Simulation summary

[MACE-MPA-0 (machine-learned potential)] Ta2Co2Ir3Rh (Fmmm): volume per atom = 14.2 A^3/atom
[hybrid DFT (HSE06)] Au2CsO4Rb (Amm2, No. 38), at 3 GPa: theoretical bandgap energy = 3.30 eV
[hybrid DFT (HSE06)] lithium niobite (LiNbO2), +2.4% biaxial strain in the (11-20) plane, other dimensions held: theoretical bandgap energy = 2.21 eV
[HSE06+D3] selenium disulphide (P1, No. 1) (remark: without LO-TO splitting): maximum zone-center phonon frequency (no LO-TO splitting) = 488 1/cm
[rMS-RPBEl] GaMnRu2 (Fm-3m, No. 225), on the lattice of Co2MnGa: net magnetization = 0.53 Bohr magnetons per atom
[DD-RSH-CAM] BiCl6CsCu2 (R-3, No. 148), at 1 GPa: theoretical bandgap energy = 5.52 eV
[BEEF-vdW] IrNi5 (Cmmm, No. 65), -2.25% biaxial strain in the (010) plane: density of electronic states g(E) within roughly 0.2 eV on either side of the Fermi level = 1.521 states/eV per atom, spin polarization near the Fermi level = -44.88 %, maximum local spin moment = 0.676 μ_B
[r²SCAN+rVV10] O4VZr (Pc, No. 7): maximum local spin moment = 0.840 μ_B
[hybrid DFT (HSE06)] CdSe4Sn3 (P4/mmm, No. 123), +4.5% shear strain between [100] and [001]: density of electronic states g(E) within roughly 0.2 eV on either side of the Fermi level = 0.048 states/eV per atom, ΔE vs. the undeformed cell = 3.038 meV/atom, tangential stress = 0.816 GPa
[optB88-vdW] CaMg2Cu2 (I4/mmm) (remark: without LO-TO splitting): maximum zone-center phonon frequency (no LO-TO splitting) = 315 1/cm
[DFT (r2SCAN)] BaLaZn2Si2 (P-3m1): lowest ω_opt(Γ) (< 0 if imaginary) = 73.50 1/cm
[mBEEF] Ga2LiNaTe4 (I-4, No. 82): volume per atom = 32.8 A^3/atom
[DFT-PBEsol] As4CdMgSi2 (I-4, No. 82): incompressibility = 65 GPa
[hybrid DFT (HSE06)] Al2AsIn2N2P (Pmm2, No. 25): lowest ω_opt(Γ) (< 0 if imaginary) = 88.99 1/cm
[AM05] IrLiSiTi (F-43m, No. 216): volume per atom = 13.0 A^3/atom
[hybrid DFT (HSE06)] Cu3Au-type MnNi3, +1.6% biaxial strain in the (001) plane: lowest ω_opt(Γ) (< 0 if imaginary) = 192.0 1/cm
[PBEsol+U] BrPZn2 (I-42d, No. 122): relative permittivity εr (electronic contribution, averaged over directions) = 6.268, static refractive index n(0) averaged over directions = 2.504, signed birefringence (nε − nω) = 0.041
[DFT-PBEsol] NbTi5C6 (P-3m1): single-crystal elastic constant C33 = 505.9 GPa, single-crystal elastic constant C44 = 203.7 GPa, Hill-averaged Poisson ratio = 0.213, longitudinal sound speed in the polycrystalline material = 9.840 km/s, transverse acoustic velocity vT in polycrystalline form = 5.942 km/s, Debye temperature (elastic) = 904.9 K
[DFT-PBEsol] Nb2TiSiC4 (P3m1): formation energy per atom = 0.02 eV/atom
[r²SCAN+D3(BJ)-ATM] As3MoTaW (R3, No. 146): formation energy per atom = -0.28 eV/atom
[hybrid DFT (HSE06)] Hf2NTiV (P4/mmm, No. 123): formation energy per atom = -0.69 eV/atom
[HISS+SOC] Li5Pt (P-62m, No. 189): density of electronic states g(E) within roughly 0.2 eV on either side of the Fermi level = 0.235 states/eV per atom
[DFT-PBEsol] FeRu3Sc4 (Im-3m, No. 229): formation energy per atom = -0.38 eV/atom
[DFT-PBEsol] AlAsIn4P4 (Imm2, No. 44): theoretical minimum direct band gap = 0.699 eV
[DFT (r2SCAN)] AlBP2 (P3m1, No. 156), +1.5% uniaxial strain along [1-100]: volume per atom = 16.1 A^3/atom
[SCAN] MgPd2Ga (P4/mmm): formation energy per atom = -0.75 eV/atom
[DFT (r2SCAN)] HfPd2 (Fddd, No. 70): volume per atom = 16.7 A^3/atom
[PET-MAD-S 1.6 (machine-learned potential)] CaF6W (P312, No. 149): volume per atom = 15.3 A^3/atom
[SevenNet-l3i5+D3(BJ) (machine-learned potential)] CdKRbSe4Zn2 (Cm, No. 8) (remark: without LO-TO splitting): maximum zone-center phonon frequency (no LO-TO splitting) = 222 1/cm
[r²SCAN+SOC] AgCu2Pd3 (P-3m1, No. 164), +1.2% shear strain between [11-20] and [0001]: density of electronic states g(E) within roughly 0.2 eV on either side of the Fermi level = 0.448 states/eV per atom
[PET-OMat-S (machine-learned potential)] Pt2CuAs (Fm-3m): single-crystal elastic constant C11 = 176.5 GPa, single-crystal elastic constant C12 = 178.2 GPa, single-crystal elastic constant C44 = 49.26 GPa
[DFT (r2SCAN)] Cu2CdSnSeTe3 (Cm), -1.5% uniaxial strain along [010]: longest center-to-vertex distance in the Se coordination polyhedron = 2.681 Å, average lateral strain = 0.459 %